Computed values

Compound & Symmetry & Case & Method & Remark & Result \\
\hline
W$_{0.75}$Nb$_{0.25}$S$_{2}$ & R3m & substitutionally disordered alloy & r2SCAN+rVV10 & - & E$_{mix}$ 2.2 meV atom⁻¹; alloy interaction parameter 0.036 eV per shared site; net spin magnetization 0.00 μB per atom; ρ 6.82 g/cc; departure of the cell volume from Vegard's law (positive if larger) -1.2 % \\
baddeleyite-type hafnium(IV) oxide & - & O–S defect pair (O$_{i}$–S$_{O}$) & r²SCAN & S_O–O_i(+2) has rearranged away from the named sites; S_O–O_i(0) has rearranged away from the named sites & (2+/0) thermodynamic transition level above the valence band edge 2.13 eV \\
barium indium ruthenium oxide Ba$_{2}$InRuO$_{6}$ & P$\bar{3}$m1 & (10$\bar{1}$0) face, terminated by BaO (out of Ba$_{2}$InRuO), with 2 O, BaInRu (out of Ba$_{2}$InRuO) and O beneath & r²SCAN & - & E − E$_{VBM}$ of occupied surface states 0.28 eV; energy separation of unfilled surface states below the conduction-band bottom 0.14 eV; mean tensile surface stress (τ$_{11}$ + τ$_{22}$)/2 0.9 N/m \\
(1 1 0)-oriented Cd$_{2}$SnSiP$_{4}$ surface & I$\bar{4}$ & CdSiP$_{2}$-terminated, with P beneath, from the bulk band edges & r²SCAN & - & ionization potential 5.64 eV \\